Computed values

According to r2SCAN+rVV10, a shorted capacitor of wurtzite ZnO (0001) between RhAl(110) electrodes (8 cation planes thick, CsCl-type RhAl strained to fit the film, abrupt single-domain model, at the interface that the polarization points toward) (remark: not checked against measurements; the electrode is strained by up to 6.0%) has an areal density of contacts from the film's Zn to the electrode's Rh of 11.1 per nm², a shortest length of contacts from the film's Zn to the electrode's Rh of 2.55 Å, a mean length of contacts from the film's Zn to the electrode's Rh of 2.71 Å, an areal density of contacts from the film's Zn to the electrode's Al of 8.9 per nm², a shortest length of contacts from the film's Zn to the electrode's Al of 2.78 Å and a mean length of contacts from the film's Zn to the electrode's Al of 2.82 Å.